Calculated properties

With PBEsol on HSE06 geometries, we obtain for a copper substitutional on silicon in 3C-silicon carbide (3C polytype, charge +1, spin 1, about C3v symmetry, nucleus: Si with 4 C at 1.88 to 1.89 Å, 3.06 Å from the atom with the most spin, mean of 3 alike) a net spin on the atom (in its Voronoi cell) of 0.005 electrons.